When the lithium silver copper sulfide Li₂AgCuS₂ [No. 72] is calculated with r2SCAN meta-GGA, the cell volume per atom is 16.9 Å3/atom.